Calculated properties

formula  symmetry  method  result
chromium diphosphide  P-6m2, no. 187  BEEF-vdW  isotropic shear modulus μ (Hill approximation) 73.99 GPa; VRH-averaged elastic modulus E 187.1 GPa; C11 168.9 GPa; C12 82.10 GPa; C13 83.89 GPa; C33 450.7 GPa
LiHfIrPb  F-43m, no. 216  r2SCAN  average electron effective mass 0.26 m0